crystal	functional	density [g/cm³]	energy above competing phases [meV/atom]	cohesive energy [eV/atom]	states at Fermi level [per eV per atom]
L12 LaPd3	PBE	10.05	-64	4.64	0.25